Computed values

Calculations on In1 Ti1 in No. 123 with anisotropic Eliashberg theory in PBEsol yield a superconducting temperature by anisotropic Eliashberg theory of 0.0 K.